Computed values

AmFeC2 (space group Amm2), (111) surface by RPBE -> energy of N2's fragments side by side in RPBE 0.02 eV, adsorption energy of whole N2 in RPBE -0.82 eV
orthorhombic RuNbP (space group Pnma), (210) facet by RPBE (remark: on (210), nearest to P and Ru) -> energy of N2's fragments side by side in RPBE -0.82 eV